Calculated properties

hexagonal TiHg₂ in P6/mmm, hexagonal by r2SCAN+D4 → formation energy per atom 0.04 eV atom⁻¹
IrOsO4 in I41md by DFT-r2SCAN → formation energy per atom -1.02 eV atom⁻¹
hexagonal MnFeGa₂Rh₄O₁₂ in P-6m2, hexagonal by DFT-HSE06 → formation energy per atom -1.37 eV atom⁻¹
orthorhombic TiNbVSn in Pmmm, orthorhombic by DFT-r2SCAN → formation energy per atom -0.21 eV atom⁻¹